DFT results

Q: What does SCAN give for CaSnSe2 in P4/mmm?
A: The E_f is -1.33 eV/atom.

Q: What does PET-OMat-S (machine-learned potential) give for Ru₂NiGa in P4/mmm?
A: The E_f is -0.02 eV/atom.

Task: estimate the BEEF-vdW result for Ga₅AlN₄Sb₂ in P3m1.
Answer: E_f -0.26 eV/atom

Task: estimate the optB88-vdW result for NaLiSrSiO₄ in I4̄.
Answer: E_f -2.85 eV/atom

Task: estimate the rMS-RPBEl result for Y₂ScN₂ in Cm.
Answer: E_f -1.31 eV/atom

Task: estimate the PBEsol result for HfTi₂O in Cmmm.
Answer: E_f -1.52 eV/atom

Q: What does HSE06 give for NaInS₂ in I4̄2d?
A: The E_f is -1.00 eV/atom.

Q: What does MACE-MPA-0 (machine-learned potential) give for In₂Al₄N₃Sb₃ in P3m1 (remark: doubtful: it relaxed to a cell whose proportions differ from the given one's by over 8%)?
A: The E_f is -0.06 eV/atom.

Q: What does TPSS give for PdGa₇ in Fm3̄m?
A: The E_f is -0.13 eV/atom.

Q: What does vdW-DF-cx give for Ti2WAu in Ama2 (remark: doubtful: it includes the strain energy of another functional's geometry)?
A: The E_f is -0.22 eV/atom.

Q: What does HSE06 give for In₃Sn in I4/mmm (remark: doubtful: it relaxed to a cell whose proportions differ from the given one's by over 8%)?
A: The E_f is 0.03 eV/atom.

Q: What does MACE-MPA-0 (machine-learned potential) give for CaAl₂B₂O₇ in R32?
A: The E_f is -3.02 eV/atom.

Task: estimate the LAK result for MgTa₂Ti in P4/mmm.
Answer: E_f 0.17 eV/atom

Q: What does r2SCAN give for VCu₂Al in Fm3̄m?
A: The E_f is -0.09 eV/atom.

Task: estimate the r²SCAN+D3(BJ) result for NaLiAl₂Te₄ in I4̄.
Answer: E_f -0.81 eV/atom

Task: estimate the HSE06 result for Sn2Ge2SSe2Te in Pmm2.
Answer: E_f -0.20 eV/atom

Task: estimate the WC result for NaPtPO₄ in I4/mcm.
Answer: E_f -1.60 eV/atom

Q: What does HSE06 give for HfMo₂CN₂ in I4mm?
A: The E_f is -0.57 eV/atom.

Q: What does optB88-vdW give for Tl2SnZn2Te4 in C2/m (remark: doubtful: it includes the strain energy of another functional's geometry)?
A: The E_f is -0.33 eV/atom.

Q: What does r²SCAN+D3(BJ)-ATM give for beta-Y2Si2O7 in C2/m?
A: The E_f is -3.54 eV/atom.

Q: What does r2SCAN give for Ba₂SrWO₆ in R3̄ (remark: doubtful: it includes the strain energy of another functional's geometry)?
A: The E_f is -3.02 eV/atom.

Q: What does mBEEF give for Sc₂InSe in R3m?
A: The E_f is -1.01 eV/atom.

Q: What does LDA give for Al4Sb3As in Pm-3m?
A: The E_f is -0.02 eV/atom.

Task: estimate the r2SCAN result for AlInGa₄P₂As₄ in C222.
Answer: E_f -0.48 eV/atom

Q: What does MS-PBEl give for Ga₂Al₂N₃As in Cmm2 (remark: doubtful: it includes the strain energy of another functional's geometry)?
A: The E_f is -0.45 eV/atom.

Q: What does r²SCAN+D3(BJ) give for AuGaS₂ in I4̄2m?
A: The E_f is -0.49 eV/atom.

Task: estimate the optB88-vdW result for ordered Ga₀.₈Al₀.₂N in R3m (remark: doubtful: it includes the strain energy of another functional's geometry).
Answer: E_f -0.82 eV/atom

Q: What does r2SCAN give for MgYSc2O in P4/mmm?
A: The E_f is -1.32 eV/atom.

Q: What does PBEsol give for YZr₃ in Pmm2?
A: The E_f is 0.06 eV/atom.

Q: What does HSE06 give for Gd₃Rb₂TlS₆ in C2/m?
A: The E_f is -1.89 eV/atom.

Q: What does MACE-MPA-0 (machine-learned potential) give for Sr₂Ge₃Al in P6̄m2?
A: The E_f is -0.46 eV/atom.

Task: estimate the r2SCAN result for Ca₂ScTaO₆ in P4/mmm.
Answer: E_f -3.34 eV/atom